At the r2SCAN+D3(BJ) level, CsVOBrCl<sub>3</sub> (P1, #1) (remark: doubtful) shows a mean electronic relative permittivity of 3.268 and a long-wavelength refractive index (mean over directions) of 1.808.
According to LDA, ordered Sc<sub>0.6</sub>In<sub>0.2</sub>Al<sub>0.2</sub>N (Imm2, #44) has a hole mass (harmonic mean over directions) of 0.467 m_e.
At the LDA level, Ti<sub>2</sub>AlC (R3m, #160) shows a calculated band gap of 0.0 eV. As measured, Ti2AlC (MAX phase, P63/mmc) has a band gap of 0 eV (a metal, no gap).
According to HSEsol, NiAlGe (F-43m, #216) (+2.4% axial strain along [110] at fixed cross-section) has a density of states within about 0.2 eV of the Fermi level of 0.269 states/eV per atom, a mean Fermi velocity of 11.08 10⁵ m/s, an energy relative to the unstrained cell of 5.368 meV/atom and a uniaxial stress, positive in tension of 5.204 GPa.
According to r2SCAN+D3(BJ), rubidium dichloroiodide (P6<sub>3</sub>/mmc, #194) has an electron effective mass of 1.01 m_e.
At the HSE06 level, Ta2Nb2GeSi (P4mm) (remark: without LO-TO splitting) shows a highest zone-center phonon of 406 cm-1.
At the PET-OMat-S (machine-learned potential) level, Ca2Se3 (I41md) (remark: without LO-TO splitting) shows a highest zone-center phonon of 209 cm-1.
At the LDA level, TlInS (Cmcm, #63) (biaxially strained by -2.4% in the (001) plane, cell otherwise fixed) shows a density of states within about 0.2 eV of the Fermi level of 0.194 states/eV per atom, an energy relative to the unstrained cell of 10.54 meV/atom and a mean in-plane stress, positive in tension of -2.949 GPa.
At the PBEsol level, InAl3N4 (P3m1) (remark: without LO-TO splitting) shows a highest zone-center phonon of 807 cm-1.
At the LDA level, CuAgCdSiS<sub>2</sub>Te<sub>2</sub> (C2, #5) (remark: doubtful: the gap is so narrow that the bands may be inverted) shows a hole mass (harmonic mean over directions) of 0.518 m_e.
At the LDA level, Mg2CdZnO4 (R-3m) (remark: without LO-TO splitting) shows a highest zone-center phonon of 633 cm-1.
According to LDA, ordered Hg<sub>0.25</sub>Zn<sub>0.75</sub>Se<sub>0.25</sub>Te<sub>0.5</sub>S<sub>0.25</sub> (Pm, #6) has a highest zone-centre vibration of the computed cell of 304.7 cm⁻¹.